Computed values

B1 Ca2 I1 N2 (No. 12)
functional: r2SCAN meta-GGA
net moment: 0.00 μB per atom

Er1 Ge1 Pd1 (No. 62)
functional: DFT (PBE)
remark: 4f moments left out
net moment: 0.00 μB per atom

F3 Li1 (No. 166)
functional: DFT (PBE)
net moment: 0.00 μB per atom

PbMgF6 (R-3)
functional: r2SCAN+U
net moment: 0.00 μB per atom

F5 Nb2 O7 V2 (No. 1)
functional: PBE+U
remark: the magnetic order is undecided
net moment: 0.06 μB per atom

Bi2 Se3 (No. 164)
functional: HSE06+D3
net moment: 0.00 μB per atom

Bi1 O6 Ru1 Sr1 (No. 162)
functional: r2SCAN meta-GGA
net moment: 0.33 μB per atom

Ba2 F1 N1 (No. 66)
functional: r2SCAN meta-GGA
net moment: 0.00 μB per atom

Mo1 N5 P1 Zn2 (No. 9)
functional: r2SCAN meta-GGA
net moment: 0.00 μB per atom

elpasolite Cs2NaLaI6
functional: HSEsol
net moment: 0.00 μB per atom

Bi1 Li2 Rb1 (No. 225)
functional: r2SCAN+rVV10
net moment: 0.00 μB per atom

Bi3 In2 Na3 (No. 63)
functional: r2SCAN+rVV10
net moment: 0.00 μB per atom